Within MACE-MPA-0+D3(BJ) (machine-learned potential), ZrPd2O6 (P-31m) is found to have a shear modulus (Hill average) of 72.45 GPa, a Young's modulus (Hill average) of 193.1 GPa, an elastic constant C11 of 299.1 GPa, an elastic constant C12 of 156.0 GPa, an elastic constant C13 of 161.7 GPa and an elastic constant C33 of 206.7 GPa. Within PET-MAD-S 1.6+D3(BJ) (machine-learned potential), MgCdHg₂Se₄ (R3m) is found to have a shear modulus (Hill average) of 13.80 GPa, a Young's modulus (Hill average) of 37.89 GPa, an elastic constant C11 of 72.88 GPa, an elastic constant C12 of 40.68 GPa, an elastic constant C13 of 35.31 GPa and an elastic constant C33 of 76.83 GPa. Within PET-MAD-S 1.6 (machine-learned potential), Pd4Ag5 (C2/m) is found to have a shear modulus (Hill average) of 42.41 GPa, a Young's modulus (Hill average) of 113.6 GPa, a Poisson's ratio (Hill average) of 0.339, a longitudinal speed of sound in a polycrystal of 3.980 km/s, a transverse speed of sound in a polycrystal of 1.965 km/s and an elastic Debye temperature of 259.5 K. Within MACE-MPA-0 (machine-learned potential), wurtzite-stannite Ag₂HgGeS₄ is found to have a shear modulus (Hill average) of 14.19 GPa, a Young's modulus (Hill average) of 38.92 GPa, a Poisson's ratio (Hill average) of 0.371, a longitudinal speed of sound in a polycrystal of 3.597 km/s, a transverse speed of sound in a polycrystal of 1.629 km/s and an elastic Debye temperature of 189.7 K. Cs₃KPd₂H₄ (Amm2) (in the Cs₃RbPd₂H₄ lattice) was studied in DFT (PBEsol), where its shear modulus (Hill average) equals 4.42 GPa, its Young's modulus (Hill average) equals 11.96 GPa, its Poisson's ratio (Hill average) equals 0.353, its longitudinal speed of sound in a polycrystal equals 2.112 km/s and its transverse speed of sound in a polycrystal equals 1.007 km/s. Mg5AgIn (P4/mmm) was studied in MACE-MPA-0 (machine-learned potential), where its shear modulus (Hill average) equals 18.14 GPa, its Young's modulus (Hill average) equals 46.90 GPa, its elastic constant C11 equals 65.52 GPa, its elastic constant C12 equals 16.49 GPa, its elastic constant C13 equals 31.51 GPa and its elastic constant C33 equals 49.73 GPa. Within DFT (PBEsol), ZnAl₂HfN₄ (I4̄2m) is found to have a shear modulus (Hill average) of 72.76 GPa, a Young's modulus (Hill average) of 192.3 GPa, an elastic constant C11 of 226.9 GPa, an elastic constant C12 of 149.5 GPa and an elastic constant C13 of 150.8 GPa. MgNi₅ (Cmmm) was studied in DFT (PBEsol), where its shear modulus (Hill average) equals 83.50 GPa, its Young's modulus (Hill average) equals 215.8 GPa, its Poisson's ratio (Hill average) equals 0.292, its longitudinal speed of sound in a polycrystal equals 6.011 km/s, its transverse speed of sound in a polycrystal equals 3.258 km/s and its elastic Debye temperature equals 484.1 K.